First-principles data

Crystal	Symmetry	Case	Functional	Remark	Result
MnFeAu₄Zn₂	P4/mmm	-	GGA-PBEsol	doubtful	MAE per atom (> 0 for easy axis) 0.008 meV atom⁻¹; uniaxial magnetocrystalline anisotropy constant Ku (positive for easy axis) 0.084 MJ/m³
Pt₂Ni	I4/mmm	-	GGA-PBEsol	doubtful	MAE per atom (> 0 for easy axis) -0.060 meV atom⁻¹; uniaxial magnetocrystalline anisotropy constant Ku (positive for easy axis) -0.705 MJ/m³
NiAu	P4/nmm	(001) slab, 20.8 Å thick film	GGA-PBEsol	doubtful	MAE per atom (> 0 for easy axis) 0.168 meV atom⁻¹; MCA energy per film area (positive: easy axis, negative: easy plane) 4.073 mJ/m²
cobalt (Co)	Fm3̄m	(111) slab, 14.0 Å thick film	GGA-PBEsol	doubtful	MAE per atom (> 0 for easy axis) 0.027 meV atom⁻¹; MCA energy per film area (positive: easy axis, negative: easy plane) 0.573 mJ/m²
V₂CoOs	P4/mmm	-	GGA-PBEsol	doubtful	MAE per atom (> 0 for easy axis) 0.033 meV atom⁻¹; uniaxial magnetocrystalline anisotropy constant Ku (positive for easy axis) 0.422 MJ/m³
V₄CoOs₃	Im3̄m	-	DFT-LDA	-	MAE per atom (> 0 for easy axis) 0.000 meV atom⁻¹; uniaxial magnetocrystalline anisotropy constant Ku (positive for easy axis) 0.000 MJ/m³; orbital part of the moment on the most strongly magnetic element 0.059 μB; VCo–VOs mixing energy (Pm3̄m endmembers as reference) -11.56 meV atom⁻¹; ν (Hill average) 0.344; polycrystalline longitudinal elastic wave velocity vl 5.734 km/s